First-principles data

compound; space group; case; theory; remark; result
Ca1 H1 K3 O8 P2; C2/m, No. 12; -; DFT-HSE06; -; "cell length a 9.919 Å; b-axis lattice constant 5.754 Å; cell length c 7.449 Å"
Pt1 Ta1; -; (110)-oriented film, about 9 Å thick ({11-22} on the underlying hexagonal axes), with Pd for the outermost Pt; HSE12; -; calculated bandgap 0.00 eV
SnSi3CGe3; Amm2; -; DFT-PBEsol; -; volume per atom 18.4 Å3/atom
Ir4 Pt1 V5; P4/mmm, No. 123; (101) surface, 10.7 Å film; DFT-HSE06; -; workfunction 4.23 eV
Ca2 Ga1 In3 Pt2; Cm, No. 8; Ta replacing Ca (next to 3 Ga, 7 In and 3 Pt), 1 in 8; WC; doubtful: it includes the strain energy of another functional's geometry; substitution energy E_sub 2.96 eV
Al1 As7 Ga6; Imm2, No. 44; neutral Ga monovacancy (site 3 of 3), 28-atom cell, from the pure elements; DFT-PBEsol; -; defect formation enthalpy ΔHf 3.26 eV
WIr2Al; P4/mmm; -; HSE12s+SOC; -; "electronic DOS in a window of about ±0.2 eV centered on the Fermi energy 0.181 states/eV per atom; mean Fermi velocity ⟨vF⟩ 9.972 10⁵ m/s"
Sr2Au6AgZn; C2/m; neutral H interstitial, 30-atom cell, from the pure elements; r2SCAN+rVV10+SOC; doubtful: it includes the strain energy of another functional's geometry; defect formation enthalpy ΔHf 0.28 eV
Cd3 Mg2 S1 Se4; R3m, No. 160; (11-20) surface, 8.4 Å film; DFT-HSE06; -; ionisation energy 6.49 eV
Al2 In4 P5 Sb1; P1, No. 1; Si replacing P (site 5 of 5), 1 in 10; DFT-PBEsol; doubtful: the k-mesh, or the interpolation on it, may be too coarse; calculated maximum bandgap in the neighbourhood of the Fermi energy 0.288 eV
Co1 La1 O6 Po1; P312, No. 149; -; DFT-PBEsol; -; minimum optical phonon frequency ω_min at the Γ point (imaginary modes negative) 111.4 cm⁻¹
In5N2As2Sb; Cm; (010) surface, 6.0 Å film; DFT-HSE06; -; calculated bandgap 1.26 eV
Ba1 Sn2 Te3; Pmc2_1, No. 26; neutral Te self-interstitial, 24-atom cell, from the pure elements; LAK; doubtful: it includes the strain energy of another functional's geometry; defect formation enthalpy ΔHf 1.65 eV
beta-NaBH4; P4_2/nmc, No. 137; Ga replacing B, 1 in 8; DFT-r2SCAN; doubtful; substitution energy E_sub 1.79 eV
Cs2 Se1; Fdd2, No. 43; (010) surface, 4.8 Å film; HISS; -; calculated bandgap 2.43 eV
Cu3 Ga2 Pd4; -; (10-10)-oriented film, about 7 Å thick (on the ordered crystal's own axes), with Zn for the outermost Cu; DFT-PBEsol; -; workfunction 4.62 eV